Simulation summary

scalar-relativistic Hartree-Fock run on isolated system of one neutral helium atom and one neutral zinc atom, lowest-energy electronic solution found, vs. two non-interacting atoms (remark: not checked against measurements) finished: interatomic potential at 0.05 Å = 11767.5 eV, interatomic potential at 0.07 Å = 7388.0 eV, interatomic potential at 0.1 Å = 4339.0 eV, interatomic potential at 0.125 Å = 3038.0 eV, interatomic potential at 0.15 Å = 2225.5 eV, interatomic potential at 0.2 Å = 1285.6 eV
scalar-relativistic ωB97M-V run on isolated system of one neutral scandium atom and one neutral cobalt atom, lowest-energy electronic solution found, vs. two non-interacting atoms (remark: not checked against measurements) finished: interatomic potential at 0.2 Å = 10568.7 eV, interatomic potential at 0.25 Å = 6489.4 eV, interatomic potential at 0.3 Å = 4155.6 eV, interatomic potential at 0.35 Å = 2789.2 eV, interatomic potential at 0.4 Å = 1960.9 eV, interatomic potential at 0.45 Å = 1431.1 eV
scalar-relativistic MP2 run on isolated system of one neutral helium atom and one neutral cobalt atom, lowest-energy electronic solution found, vs. two non-interacting atoms (remark: not checked against measurements; less sure, as one determinant describes the pair poorly) finished: interatomic potential at 1.8 Å = 0.443 eV
scalar-relativistic CCSD(T) run on isolated system of one neutral silicon atom and one neutral manganese atom, lowest-energy electronic solution found, vs. two non-interacting atoms (remark: not checked against measurements) finished: interatomic potential at 0.45 Å = 978.1 eV, interatomic potential at 0.5 Å = 725.4 eV, interatomic potential at 0.6 Å = 426.7 eV, interatomic potential at 0.7 Å = 266.5 eV, interatomic potential at 0.8 Å = 164.5 eV, interatomic potential at 0.9 Å = 99.53 eV
scalar-relativistic PBE0 run on isolated system of one neutral vanadium atom and one neutral chromium atom, lowest-energy electronic solution found, vs. two non-interacting atoms (remark: not checked against measurements) finished: interatomic potential at 1.1 Å = 26.27 eV, interatomic potential at 1.2 Å = 13.39 eV, interatomic potential at 1.3 Å = 6.325 eV, interatomic potential at 1.4 Å = 2.935 eV, interatomic potential at 1.5 Å = 1.438 eV, interatomic potential at 1.6 Å = 0.464 eV
scalar-relativistic CCSD(T) run on isolated system of one neutral iridium atom and one neutral platinum atom, lowest-energy electronic solution found, vs. two non-interacting atoms (remark: not checked against measurements; lacks spin-orbit coupling, which matters here; less sure, as one determinant describes the pair poorly) finished: interatomic potential at 2 Å = -1.656 eV, interatomic potential at 2.2 Å = -2.986 eV
scalar-relativistic MP2 run on isolated neutral K–K atom pair, lowest-energy electronic solution found, vs. two non-interacting atoms (remark: not checked against measurements) finished: interatomic potential at 0.2 Å = 7126.9 eV, interatomic potential at 0.25 Å = 4585.5 eV, interatomic potential at 0.3 Å = 3089.4 eV, interatomic potential at 0.35 Å = 2121.0 eV, interatomic potential at 0.4 Å = 1510.1 eV, interatomic potential at 0.45 Å = 1112.6 eV
scalar-relativistic CCSD(T) run on isolated system of one neutral magnesium atom and one neutral iridium atom, lowest-energy electronic solution found, vs. two non-interacting atoms (remark: not checked against measurements; lacks spin-orbit coupling, which matters here) finished: interatomic potential at 1.5 Å = 11.94 eV, interatomic potential at 1.6 Å = 7.549 eV, interatomic potential at 2 Å = 0.494 eV, interatomic potential at 2.2 Å = -0.775 eV
scalar-relativistic CCSD(T) run on isolated system of one neutral carbon atom and one neutral tellurium atom, lowest-energy electronic solution found, vs. two non-interacting atoms (remark: not checked against measurements) finished: interatomic potential at 0.45 Å = 909.9 eV, interatomic potential at 0.5 Å = 681.1 eV, interatomic potential at 0.6 Å = 390.0 eV, interatomic potential at 0.7 Å = 232.7 eV, interatomic potential at 0.8 Å = 145.1 eV, interatomic potential at 0.9 Å = 93.80 eV
scalar-relativistic PBE0 run on isolated system of one neutral cadmium atom and one neutral tungsten atom, lowest-energy electronic solution found, vs. two non-interacting atoms (remark: not checked against measurements) finished: interatomic potential at 0.9 Å = 423.1 eV, interatomic potential at 1 Å = 262.8 eV
scalar-relativistic PBE0 run on isolated system of one neutral palladium atom and one neutral silver atom, lowest-energy electronic solution found, vs. two non-interacting atoms (remark: not checked against measurements) finished: interatomic potential at 2.4 Å = -0.980 eV
scalar-relativistic LDA run on isolated system of one neutral phosphorus atom and one neutral gold atom, lowest-energy electronic solution found, vs. two non-interacting atoms (remark: not checked against measurements) finished: interatomic potential at 2 Å = -3.343 eV
scalar-relativistic PBE0 run on an isolated pair of neutral V and Ag atoms, lowest electronic state found, relative to the separate atoms (remark: not checked against measurements) finished: interatomic potential at 0.25 Å = 11022.8 eV, interatomic potential at 0.3 Å = 7163.1 eV, interatomic potential at 0.35 Å = 4812.7 eV, interatomic potential at 0.4 Å = 3363.1 eV, interatomic potential at 0.45 Å = 2419.5 eV, interatomic potential at 0.5 Å = 1788.3 eV
scalar-relativistic CCSD(T) run on isolated system of one neutral calcium atom and one neutral strontium atom, lowest-energy electronic solution found, vs. two non-interacting atoms (remark: not checked against measurements) finished: interatomic potential at 2.6 Å = 2.752 eV, interatomic potential at 2.8 Å = 2.279 eV, interatomic potential at 3 Å = 1.427 eV, interatomic potential at 3.25 Å = 0.751 eV, interatomic potential at 3.5 Å = 0.341 eV, interatomic potential at 3.75 Å = 0.110 eV
scalar-relativistic CCSD(T) run on isolated system of one neutral scandium atom and one neutral zinc atom, lowest-energy electronic solution found, vs. two non-interacting atoms (remark: not checked against measurements) finished: interatomic potential at 1.1 Å = 57.92 eV, interatomic potential at 1.2 Å = 38.69 eV, interatomic potential at 1.3 Å = 26.44 eV, interatomic potential at 1.4 Å = 18.38 eV, interatomic potential at 1.5 Å = 12.89 eV, interatomic potential at 1.6 Å = 9.243 eV
scalar-relativistic CCSD(T) run on isolated system of one neutral yttrium atom and one neutral mercury atom, lowest-energy electronic solution found, vs. two non-interacting atoms (remark: not checked against measurements) finished: interatomic potential at 1.5 Å = 35.44 eV, interatomic potential at 1.6 Å = 24.67 eV, interatomic potential at 1.8 Å = 12.26 eV, interatomic potential at 2 Å = 6.205 eV, interatomic potential at 2.4 Å = 1.289 eV, interatomic potential at 2.8 Å = 0.076 eV
scalar-relativistic PBE0 run on an isolated pair of neutral Br and Kr atoms, lowest electronic state found, relative to the separate atoms (remark: not checked against measurements) finished: interatomic potential at 2.2 Å = 2.091 eV, interatomic potential at 2.4 Å = 0.906 eV, interatomic potential at 2.6 Å = 0.358 eV, interatomic potential at 2.8 Å = 0.120 eV, interatomic potential at 3 Å = 0.025 eV
scalar-relativistic MP2 run on isolated system of one neutral scandium atom and one neutral indium atom, lowest-energy electronic solution found, vs. two non-interacting atoms (remark: not checked against measurements) finished: interatomic potential at 0.3 Å = 6937.0 eV, interatomic potential at 0.35 Å = 4672.2 eV, interatomic potential at 0.4 Å = 3277.2 eV, interatomic potential at 0.45 Å = 2373.5 eV, interatomic potential at 0.5 Å = 1768.8 eV, interatomic potential at 0.6 Å = 1016.8 eV
scalar-relativistic PBE0 run on isolated system of one neutral lithium atom and one neutral yttrium atom, lowest-energy electronic solution found, vs. two non-interacting atoms (remark: not checked against measurements) finished: interatomic potential at 1.4 Å = 6.753 eV, interatomic potential at 1.5 Å = 4.688 eV, interatomic potential at 1.6 Å = 3.307 eV, interatomic potential at 1.8 Å = 1.656 eV, interatomic potential at 2 Å = 0.708 eV, interatomic potential at 2.2 Å = 0.122 eV
scalar-relativistic Hartree-Fock run on an isolated pair of neutral Li and Te atoms, lowest electronic state found, relative to the separate atoms (remark: not checked against measurements) finished: interatomic potential at 1.4 Å = 8.937 eV, interatomic potential at 1.5 Å = 6.049 eV, interatomic potential at 1.6 Å = 3.920 eV, interatomic potential at 1.8 Å = 1.242 eV, interatomic potential at 2 Å = -0.448 eV
scalar-relativistic CCSD(T) run on isolated system of one neutral argon atom and one neutral chromium atom, lowest-energy electronic solution found, vs. two non-interacting atoms (remark: not checked against measurements) finished: interatomic potential at 1.1 Å = 51.91 eV, interatomic potential at 1.2 Å = 35.43 eV, interatomic potential at 1.3 Å = 24.32 eV, interatomic potential at 1.4 Å = 16.75 eV, interatomic potential at 1.6 Å = 7.835 eV, interatomic potential at 1.8 Å = 3.694 eV
scalar-relativistic LDA run on isolated system of one neutral sodium atom and one neutral lutetium atom, lowest-energy electronic solution found, vs. two non-interacting atoms (remark: not checked against measurements) finished: interatomic potential at 1.2 Å = 39.70 eV, interatomic potential at 1.3 Å = 27.06 eV, interatomic potential at 1.4 Å = 18.65 eV, interatomic potential at 1.5 Å = 12.80 eV, interatomic potential at 1.6 Å = 8.853 eV, interatomic potential at 1.8 Å = 4.439 eV
scalar-relativistic LDA run on an isolated pair of neutral Sn and Cs atoms, lowest electronic state found, relative to the separate atoms (remark: not checked against measurements) finished: interatomic potential at 0.35 Å = 9834.4 eV, interatomic potential at 0.4 Å = 6888.2 eV, interatomic potential at 0.45 Å = 4954.1 eV, interatomic potential at 0.5 Å = 3654.3 eV, interatomic potential at 0.6 Å = 2040.0 eV, interatomic potential at 0.7 Å = 1208.2 eV
scalar-relativistic PBE0 run on isolated system of one neutral tellurium atom and one neutral cesium atom, lowest-energy electronic solution found, vs. two non-interacting atoms (remark: not checked against measurements) finished: interatomic potential at 0.8 Å = 803.2 eV, interatomic potential at 0.9 Å = 517.2 eV, interatomic potential at 1 Å = 338.1 eV, interatomic potential at 1.1 Å = 227.6 eV, interatomic potential at 1.2 Å = 157.2 eV, interatomic potential at 1.3 Å = 110.6 eV
scalar-relativistic Hartree-Fock run on isolated system of one neutral yttrium atom and one neutral niobium atom, lowest-energy electronic solution found, vs. two non-interacting atoms (remark: not checked against measurements) finished: interatomic potential at 0.3 Å = 9836.7 eV, interatomic potential at 0.4 Å = 4678.7 eV, interatomic potential at 0.45 Å = 3353.8 eV, interatomic potential at 0.5 Å = 2392.6 eV, interatomic potential at 0.6 Å = 1319.0 eV, interatomic potential at 0.7 Å = 794.0 eV
scalar-relativistic MP2 run on isolated system of one neutral rhodium atom and one neutral antimony atom, lowest-energy electronic solution found, vs. two non-interacting atoms (remark: not checked against measurements) finished: interatomic potential at 1 Å = 257.4 eV, interatomic potential at 1.1 Å = 167.4 eV, interatomic potential at 1.2 Å = 107.7 eV, interatomic potential at 1.3 Å = 68.11 eV, interatomic potential at 1.4 Å = 42.08 eV, interatomic potential at 1.5 Å = 24.80 eV
scalar-relativistic CCSD(T) run on isolated system of one neutral silicon atom and one neutral iron atom, lowest-energy electronic solution found, vs. two non-interacting atoms (remark: not checked against measurements) finished: interatomic potential at 1.2 Å = 21.89 eV, interatomic potential at 1.3 Å = 13.29 eV, interatomic potential at 1.4 Å = 7.874 eV, interatomic potential at 1.5 Å = 4.320 eV, interatomic potential at 1.6 Å = 1.979 eV, interatomic potential at 1.8 Å = -0.730 eV
scalar-relativistic CCSD(T) run on an isolated pair of neutral Cl and Ar atoms, lowest electronic state found, relative to the separate atoms (remark: not checked against measurements) finished: interatomic potential at 3 Å = 0.014 eV
scalar-relativistic ωB97M-V run on isolated system of one neutral krypton atom and one neutral cesium atom, lowest-energy electronic solution found, vs. two non-interacting atoms (remark: not checked against measurements) finished: interatomic potential at 1.3 Å = 94.38 eV, interatomic potential at 1.4 Å = 68.69 eV, interatomic potential at 1.5 Å = 50.68 eV, interatomic potential at 1.6 Å = 37.43 eV, interatomic potential at 1.8 Å = 20.73 eV, interatomic potential at 2 Å = 11.47 eV
scalar-relativistic PBE0 run on isolated system of one neutral titanium atom and one neutral cobalt atom, lowest-energy electronic solution found, vs. two non-interacting atoms (remark: not checked against measurements) finished: interatomic potential at 0.2 Å = 10985.3 eV, interatomic potential at 0.25 Å = 6701.0 eV, interatomic potential at 0.3 Å = 4287.4 eV, interatomic potential at 0.35 Å = 2884.4 eV, interatomic potential at 0.4 Å = 2034.8 eV, interatomic potential at 0.45 Å = 1483.3 eV
scalar-relativistic MP2 run on isolated system of one neutral gallium atom and one neutral rhodium atom, lowest-energy electronic solution found, vs. two non-interacting atoms (remark: not checked against measurements) finished: interatomic potential at 1.4 Å = 18.83 eV
scalar-relativistic PBE0 run on an isolated pair of neutral Cr and Sn atoms, lowest electronic state found, relative to the separate atoms (remark: not checked against measurements) finished: interatomic potential at 1.3 Å = 46.93 eV, interatomic potential at 1.4 Å = 30.65 eV, interatomic potential at 1.5 Å = 19.89 eV, interatomic potential at 1.6 Å = 12.80 eV, interatomic potential at 1.8 Å = 4.928 eV, interatomic potential at 2 Å = 1.407 eV